First-principles data

Compound  Functional  Differential O adsorption energy at the final coverage [eV]  Average O adsorption energy [eV]
O/Ru(0001) (30 L O₂ at 400 K)  BEEF-vdW (VASP)  -1.76  -2.21